Computed values

* bare GaSb(110), etch step CH3Cl(g) → CH3 (on 1 Sb) + Cl (on 1 Ga) (CH3Cl breaking its C-Cl bond), 1.58 nm² cell: transition-state theory on rev-vdW-DF2//r²SCAN+rVV10 (remark: not checked against measurements) log10 of the rate of crossing the barrier in s⁻¹ (from the gas at 1 Torr, per free site, 25 °C) 0.3, log10 of the rate of crossing the barrier in s⁻¹ (from the gas at 1 Torr, per free site, 250 °C) 1.0, log10 of the rate of crossing the barrier in s⁻¹ (from the gas at 1 Torr, per free site, 600 °C) 1.7, log10 of the rate constant of crossing the barrier in s⁻¹ (from the adsorbed state, 25 °C) 3.9, log10 of the rate constant of crossing the barrier in s⁻¹ (from the adsorbed state, 250 °C) 7.2, log10 of the rate constant of crossing the barrier in s⁻¹ (from the adsorbed state, 600 °C) 9.0
* dehydrated a-SiO2 surface carrying free OH groups (1.4 per nm²) alongside strained, exposed Si atoms, Ru atom (bonded to H and 10 C) of intact adsorbed (benzene)(1,3-cyclohexadiene)ruthenium, at a coverage of 0.69/nm²: HSE06 ΔSCF on r²SCAN+rVV10 geometries (remark: its lab check passed, but had no case like this; one small patch, and a learned potential made the glass; the surface is metastable, as it has a lower form; its calibration, in a metal, may not carry over; less sure for a transition metal in a compound) core-level Ru 3d5/2 binding energy (from the vacuum level of the adsorbate-free surface, calibrated to one measured line) 287.89 eV
* reaction ZrBr4* + Si* → ZrBr3* + SiBr* on Si-terminated ZrSi2(021) (axes c < a < b): harmonic transition-state theory on rev-vdW-DF2 (remark: this method missed its lab check on barriers; the saddle has no imaginary mode on a rigid slab) log10 of the forward rate constant in s⁻¹ (200 °C, per site at unit coverages) 9.3, log10 of the forward rate constant in s⁻¹ (300 °C, per site at unit coverages) 9.9, log10 of the forward rate constant in s⁻¹ (400 °C, per site at unit coverages) 10.3, log10 of the backward rate constant in s⁻¹ (300 °C, per site at unit coverages) 6.1
* alpha-Al2O3 [R-3c], interstitial Ni, charge -1, spin 1/2, about C1 symmetry, nucleus: O with 3 Al at 1.81 to 1.94 Å and 1 Ni at 1.98 Å, 1.98 Å from the atom with the most spin: HSE06 (remark: this charge is never the stable one) principal ¹⁷O hyperfine value (smallest in size) -101 MHz, principal ¹⁷O hyperfine value (middle in size) -101 MHz, principal ¹⁷O hyperfine value (largest in size) -133 MHz, core-polarization part of the isotropic ¹⁷O hyperfine coupling 6.85 MHz
* rhombohedral lanthanum aluminium oxide [R-3c], Mg-vacancy pair (Mg_Al–V_Al), most favourable atomic arrangement for each defect charge: r²SCAN (remark: the pair may not be bound; not checked against measurements) transition level above valence band (-2/-4) 0.66 eV
* product adduct of the vapor-phase abstraction step Ti(CH3)Cl3 + SiH3 → Ti(CH3)Cl2 + SiH3Cl, doublet state: ωB97M-V//ωB97X-D3(BJ) (remark: not checked against measurements) enthalpy at 298 K relative to the separated reactants -113.3 kJ/mol
* reaction Mo(CH2CHCH2)Cp(CO)2* → MoCp(CO)2* + CH2CHCH2* on Mo(111): harmonic transition-state theory on r²SCAN+rVV10//rev-vdW-DF2 (remark: the same calculation in rev-vdW-DF2 missed its lab check on barriers; the barrier may be far too high, as the path may not begin at the reactant's lowest pose) log10 of the forward rate constant in s⁻¹ (200 °C) -0.7, log10 of the forward rate constant in s⁻¹ (300 °C) 2.0, log10 of the forward rate constant in s⁻¹ (400 °C) 3.9
* HF2⁻ attack on the Ge-Ge bond of GeH-Ge in water, at a corner site of a ten-atom Ge cluster capped with H that models a Ge(111) surface, extra explicit H2O: 3, etchant: 1 mol/L, pathway: direct, no adduct: ωB97M-V/SMD//B3LYP-D4 (remark: this method missed its lab check; rough, as its top isn't a saddle; ωB97M-V's barriers for Ge and SiGe are far above those from measured etch rates) gas-phase electronic part of the Gibbs energy barrier at 25 °C 9.2 kJ/mol, continuum solvation part of the Gibbs energy barrier at 25 °C 87.4 kJ/mol, zero-point part of the Gibbs energy barrier at 25 °C 1.0 kJ/mol, thermal enthalpy part of the Gibbs energy barrier at 25 °C 3.7 kJ/mol, entropic (-TΔS) part of the Gibbs energy barrier at 25 °C 47.0 kJ/mol
* cubic yttrium sesquioxide, Y vacancy, Y sublattice position coordinated by 6 O atoms, mean separation 2.28 Å, total spin magnetization 3 μB (charge state +2), 2 μB (charge state +1): HISS + one-dimensional multiphonon theory with HSE06 coupling (remark: the spin is unsure; the host also self-traps holes; such values missed their lab check badly, and real capture can be far faster) direct multiphonon capture cross-section at 300 K (hole capture at charge +1) 1.4e-18 cm²
* normal spinel magnesium aluminium oxide, K-for-Al substitution: DD-RSH-CAM zero phonon line (electron capture at charge -1) 5.76 eV, relaxation energy (electron capture at charge -1) 1.50 eV, mean phonon energy (electron capture at charge -1) 71 meV, lower bound on the Huang Rhys factor (electron capture at charge -1) 21.1, classical barrier to nonradiative capture (electron capture at charge -1) 3.02 eV, emission peak if radiative (electron capture at charge -1) 4.26 eV
* bare TiN(100), reaction WCl5 → WCl4* + Cl* (dissociative adsorption), 1.16 nm² cell: RPBE//r²SCAN+rVV10 (remark: not checked against measurements) reaction energy (from the separated reactants to the product) -3.17 eV
* CdTe (F-43m) with Na on 1.56% of the Cd sites (2.3×10²⁰ cm⁻³), periodic array of neutral dopants, at the undoped r2SCAN+rVV10 lattice, no spin-orbit coupling: LAK on r²SCAN geometries (remark: not checked against measurements) Fermi level below the valence band edge 0.076 eV, Fermi level below the conduction band edge 1.499 eV